Computed values

As as a dilute alloying solute in Ta2Mo2C3 [C2/m, #12] was studied in r2SCAN, where its heat of solution of As on Mo's site equals 3.36 eV, its heat of solution of As on Mo's site at saturation equals 3.97 eV and its change of volume by one atom of As on Mo's site equals 3.7 Å³.